crystal	system	method	remark	result
5-monolayer-thick WSe2 film stacked AbA/BcB/AbA/BcB/AbA	stacking listed bottom to top, anions in uppercase	rev-vdW-DF2	not checked against measurements	computed band gap 1.06 eV
a-InGaZnO (In:Ga:Zn = 10:1:1)	O atom (bonded to 3 In and 1 Zn at 1.98 to 2.39 Å), defect-free, melt-quenched sample 1	r2SCAN	such values missed their lab check; a learned potential made the glass	quadrupole coupling C_Q of ¹⁷O -2.18 MHz; field-gradient asymmetry η 0.25
hafnon (hafnium silicate)	aluminum at the silicon position (Al_Si), net charge -1 e	r2SCAN	such values missed their lab check	initial-state O 1s binding-energy shift from the perfect crystal (mean over 4 atoms 1.7 Å from the defect's centre) -1.10 eV; initial-state O 1s binding-energy shift from the perfect crystal (mean over 4 atoms 3.3 Å from the defect's centre) -0.31 eV; initial-state O 1s binding-energy shift from the perfect crystal (mean over 5 atoms 3.5 Å from the defect's centre) -0.28 eV
am-SiO2 with a surface OH concentration of 4.1 per nm²	Si atom (in C3H8ClOSi; bonded to O, C and Cl, and to O of the surface) of the adsorbed product of the step O-Si(nPr)Cl2* + H2O → O-Si(nPr)Cl(OH)* + HCl (earlier: Si(nPr)Cl3 binds at O-H and loses Cl as HCl), coverage 0.69 × 10¹⁴ cm⁻²	r2SCAN+rVV10	one small patch, and a learned potential made the glass; the surface is metastable, as it has a lower form; the product may have lower forms	bond length Si-O 1.62 Å; bond length Si-C 1.84 Å; bond length Si-Cl 2.10 Å; bond length Si-O (to the surface) 1.62 Å; height above the adsorbate-free surface's top heavy atom 0.7 Å
Cl on O's site in amorphous In-Ga-Zn oxide (In:Ga:Zn = 1:3:2)	at an O site originally bonded to Ga at 1.89 Å, Zn at 1.99 Å, Zn at 1.99 Å, Zn at 2.00 Å	r2SCAN	a learned potential made the glass; not checked against measurements; one site in one model; in a larger cell the conduction band may take its electrons; the ion has left its site, so it's more like an interstitial near a neutral vacancy; includes a lasting rearrangement of the glass	transition level below conduction band (+1/-1) -0.93 eV
aqueous conversion of [MoO3(C6H4NO2)(H2O)]⁻ (distorted octahedral, singlet, ligand bound by 1 carboxyl O and 1 ring N) to [MoO3(C6H4NO2)]⁻ (trigonal bipyramidal, singlet, ligand bound by 1 carboxyl O and 1 ring N)	balanced by liquid water; ligand, in any protonation state: picolinate	ωB97M-V/SMD//B3LYP-D4 with no outer waters	not checked against measurements	standard Gibbs energy change at 25 °C -3.8 kJ/mol
perovskite-phase SrTiO3 with 1 indium and 1 tantalum co-substituted for titanium in every 8 formula units	lowest-energy configuration found, zero stress, space group P1, pseudocubic axes a ≤ b ≤ c, single-domain response at 0 K and constant strain	PBEsol	the same calculation in r2SCAN+rVV10 missed its lab check; a very soft mode makes the permittivity uncertain along one axis; functionals give different space groups; the cell is polar, so this may be a frozen ferroelectric's response; omits the quantum motion that keeps real SrTiO3 non-polar	lowest principal static permittivity 55.3; middle principal static permittivity 147; highest principal static permittivity 265
reaction of adsorbed CoH(PF3)4 with adsorbed H to form adsorbed Co(PF3)4 and adsorbed H2 on the Si-terminated (111) facet of CoSi2	-	RPBE//rev-vdW-DF2	this method puts whole depositions too far uphill; the surface itself rearranges	reaction energy (each species adsorbed separately) 1.19 eV
gadolinium- and fluorine-doped HfO2 in the nonpolar Pbcn o-phase (3.12% of cation sites and 1.56% of anion sites, respectively)	unstressed, disorder represented by a single Hf31GdO63F quasirandom cell	r2SCAN+rVV10	not checked against measurements	energy relative to the polar Pca21 phase 71.5 meV per formula unit
slab of Ge(111) whose top-layer atoms are each capped with one H	etch step (*Ge)3GeH + HCl(g) → (*Ge)3GeCl + H2(g) (HCl replacing H), in-plane cell area of 1.25 nm²	r2SCAN+rVV10	-	Ge-Cl distance at the transition state (a bond that the reaction forms) 2.86 Å; H-H distance at the transition state (a bond that the reaction forms) 0.85 Å; Cl-H distance at the transition state (a bond that the reaction breaks) 1.85 Å; Ge-H distance at the transition state (a bond that the reaction breaks) 1.94 Å; lower bound on the transition state's imaginary frequency 705 cm-1
bare, unpassivated (001) surface of the C54 polymorph of TiSi2	surface Ti atom (bonded to 6 Si, and to O and C of the adsorbate; 0.1 Å above the adsorbate-free surface's top heavy atom) beside intact adsorbed CO, coverage 0.64 × 10¹⁴ cm⁻²	r2SCAN ΔSCF on r2SCAN+rVV10 geometries	its lab check passed, but had no case like this; the thin slab distorts; the surface is metastable, as it has a lower form; its calibration, in a metal, may not carry over	core-level Ti 2p3/2 binding energy (from the Fermi level, calibrated to one measured line) 454.10 eV
gaseous SnH2Cl⁻	singlet, anion of: chlorodihydridotin	ωB97X-D3(BJ)	-	zero-point energy 0.334 eV
amorphous HfO2 film surface with an areal OH density of 6.7/nm²	reaction O-H* + MoO2Cl2 → O-MoOCl2(OH)*, in-plane cell area 1.19 nm², pressure of the gas 10 Pa	transition-state theory on rev-vdW-DF2//r2SCAN+rVV10	this method missed its lab check on sticking probabilities; a higher saddle may lie on the way; one patch of a glass that a learned potential made; the product can fall back, so it assumes a further step that takes 1 s; with estimated vibrations	log10 of the net rate per site in s⁻¹, ignoring competing reactions (150 °C) -2.2; log10 of the net rate per site in s⁻¹, ignoring competing reactions (250 °C) -2.4; log10 of the net rate per site in s⁻¹, ignoring competing reactions (350 °C) -4.1; log10 of the net rate per site in s⁻¹, ignoring competing reactions (450 °C) -5.5
wurtzite Al0.67Sc0.33N:Zn (18.8% of cation sites) with compensating N vacancies (6.25% of N sites)	unstressed, disorder represented by a single Al23Sc16Zn9N45 quasirandom cell	HSE06	-	longitudinal sound speed along c at open circuit 7.43 km/s
a-InGaZnO (In:Ga:Zn = 3:1:2)	O atom (bonded to 2 In and 1 Ga at 1.82 to 2.08 Å), defect-free, melt-quenched sample 2	r2SCAN	such values missed their lab check; a learned potential made the glass	quadrupole coupling C_Q of ¹⁷O 5.73 MHz; field-gradient asymmetry η 0.68
CH(SiH3)CHCHCHCH ring adsorbed on Co/Si-terminated CoSi(100)	-	detailed balance with unit sticking on RPBE//rev-vdW-DF2	the same calculation in rev-vdW-DF2 missed its lab check on binding energies; some starts fell apart, so it may be short-lived	log10 of the desorption rate constant in s⁻¹ (200 °C) 11.1; log10 of the desorption rate constant in s⁻¹ (300 °C) 12.4; log10 of the desorption rate constant in s⁻¹ (400 °C) 13.2